Computed values

crystal & space group & method & result \\
\hline
perovskite SrBiO$_{3}$ & - & a photodiode's simulation (drift-diffusion, with HSE06's gap and AMSET on r2SCAN's bands) & efficiency-bandwidth product 0.00 GHz; QE at 580 nm 0.00 % \\
HgAsP & R3m & a photodiode's simulation (drift-diffusion, with HSE06's gap and carriers and r2SCAN+rVV10's spectrum) & efficiency-bandwidth product 0.00 GHz; QE at 850 nm 0.00 % \\